{"compound": "(11-20)-oriented In₃GaO₆ surface", "space_group": "R-3, no. 148", "system": "top layer In, then O", "method": "DFT-r2SCAN", "energy of occupied surface states above the valence band maximum [eV]": 0.42, "mean in-plane tensile surface stress [N/m]": -0.4}
{"compound": "(0 0 1)-oriented Gd₄B₃C₄ surface", "space_group": "P2/m, no. 10", "system": "top layer Gd, then C and, on the other side, top layer C, then Gd", "method": "DFT-r2SCAN", "average surface energy [J/m^2]": 1.59, "average of the principal surface stresses (mean of both faces, tension positive) [N/m]": 3.1}
{"compound": "BaCl₂·H₂O", "space_group": "Pnma, no. 62", "system": "N-on-O substitution (NO)", "method": "DD-RSH-CAM", "charge-state transition level (+1/0) referenced to the VBM [eV]": 3.42, "charge-state transition level (+1/0) under the CBM [eV]": 5.21, "charge-state transition level (0/−1) referenced to the VBM [eV]": 4.52, "charge-state transition level (0/−1) under the CBM [eV]": 4.11}
{"compound": "Bi0.75Eu0.25VO4", "space_group": "I41/amd", "system": "random alloy", "method": "DFT-r2SCAN", "alloy mixing energy E_mix [meV/atom]": 0.6, "ΔH_mix/[x(1 − x)] [eV per shared site]": 0.019, "net spin magnetic moment per atom [μB per atom]": 0.25, "mass per unit volume [g/cm^3]": 6.03, "excess volume relative to Vegard's law [%]": 0.0}
{"compound": "Be₂PN₃", "space_group": "Cmc2₁, no. 36", "system": "S-on-N substitution (SN), on the 8b lattice site at 0.16, 0.17, 0.38", "method": "r2SCAN with HSE06 band edges", "full width at half maximum of the emission band at 300 K for hole capture at charge 0 [eV]": 0.94}
{"compound": "Ba2GdNbO6", "space_group": "I4/m", "system": "(100) surface, ending in O over O and Ba2GdNbO2", "method": "DFT-r2SCAN", "perpendicular relaxation of the outermost oxygen atoms away from the slab's central plane [Å]": -0.36}
{"compound": "(0 0 1)-oriented KGdGeS₄ surface", "space_group": "P2₁, no. 4", "system": "top layer K, then S, from the bulk band edges", "method": "DFT-HSE06", "ionization potential (IP) [eV]": 4.75}
{"compound": "ScPdSi", "space_group": "Pnma", "system": "(100) surface, ending in Sc over Pd", "method": "DFT-r2SCAN", "workfunction [eV]": 2.74}
{"compound": "zircon-type ScPO₄", "system": "Mg-on-Sc substitution (MgSc)", "method": "DD-RSH-CAM", "remark": "further charges may be stable", "charge-state transition level (0/−1) referenced to the VBM [eV]": 1.49, "charge-state transition level (0/−1) under the CBM [eV]": 7.38}
{"compound": "Eu3Ag2", "space_group": "P4/mbm", "system": "(110) surface, ending in half a plane of Eu over Eu", "method": "DFT-r2SCAN", "perpendicular relaxation of the outermost europium atoms away from the slab's central plane [Å]": 0.00}
{"compound": "4H-SiC", "space_group": "P63mc", "system": "As on Si's site next to B on Si's site", "method": "DFT-HSE06", "association energy for As_Si⁺¹ + B_Si⁻¹ → (As_Si–B_Si)⁰ (positive means attraction) [eV]": 0.57}
{"compound": "(0 0 1)-oriented BaCa₄Cu₂N₄ surface", "space_group": "P4/ncc, no. 130", "system": "top layer 4 Ca, then 4 N", "method": "DFT-r2SCAN", "γ_surf [J/m^2]": 0.82}